First-principles data

According to r²SCAN, an O atom (bonded to 3 In; to 4 In without the defect; 3.60 Å from the defect) at an O vacancy holding one H (charge -1; as H on metal; the missing O was bonded to 2 In and 1 Zn; nearest metals In at 1.6 Å, In at 1.8 Å, Zn at 2.2 Å, Zn at 2.6 Å and In at 3.4 Å) in InGaZnO4 in a low-density amorphous state at 5.24 g/cm³ (remark: not checked against measurements; a learned potential made the glass; metals trap two of the electrons, and in HSE06 such forms are almost never as stable as charge +1; without the cell's charged background, about 0.2 eV higher per unit of positive charge; with the core hole its sign may differ) has an O 1s binding energy shift in the initial-state approximation, relative to the O mean in the pristine film of -0.61 eV and an initial-state ΔBE(O 1s) vs. the same atom without the defect of -0.34 eV.
According to r²SCAN, an O atom (bonded to 1 Ga and 3 Zn; to 1 Ga and 2 Zn without the defect; 3.92 Å from the defect) at an O vacancy holding two H (charge +2; as one H on metal and a hydroxyl; the missing O was bonded to 4 Zn; nearest metals Zn at 2.1 Å, Zn at 2.2 Å, Zn at 2.3 Å, Zn at 2.8 Å and Zn at 3.7 Å) in amorphous Ga-Zn oxide (Ga:Zn = 1:5) (remark: not checked against measurements; a learned potential made the glass; without the cell's charged background, about 0.2 eV higher per unit of positive charge; with the core hole its sign may differ) has an O 1s binding energy shift in the initial-state approximation, relative to the O mean in the pristine film of 0.07 eV and an initial-state ΔBE(O 1s) vs. the same atom without the defect of 0.52 eV.